DFT results

[r²SCAN] Mg2SiO4 (Cmc21), Cu_Mg (4-fold site), on 1 of 20 sublattice sites: substitutional energy = 4.6 eV